DFT results

Compound  System  Functional  Remark  Result
amorphous SiO2 with 4.1 OH per nm²  C atom (in a molecule with no bond to the surface; bonded to 2 H and 2 C; 0.4 Å above the adsorbate-free surface's top heavy atom; one of 3 alike) of intact adsorbed HexSH, coverage 0.69 per nm²  PBEsol ΔSCF on r2SCAN+rVV10 geometries  its lab check passed, but had no case like this; one small patch, and a learned potential made the glass; the surface is metastable, as it has a lower form  core-level C 1s binding energy (from the vacuum level of the adsorbate-free surface, calibrated to one measured line) 289.61 eV
Ru(0001) with one hcp-bound O atom per four top-layer Ru atoms (2×2 periodicity)  C atom (bonded to 3 H, and to 3 Ru of the surface) of intact adsorbed CH3, coverage 0.99 × 10¹⁴ cm⁻²  r2SCAN ΔSCF on r2SCAN+rVV10 geometries  -  core-level C 1s binding energy (from the Fermi level, calibrated to one measured line) 283.85 eV